Within DD-PBE0 + transition-state theory with r²SCAN prefactors, oxygen vacancy in amorphous In2O3 (independent structural model 1 with 180 atoms) (remark: a learned potential made the glass; not checked against measurements; corrected for the glass's own relaxation; a lower path may be missing) is found to have a log10 D (cm²/s) at 100 °C, q = +2 of -13.6.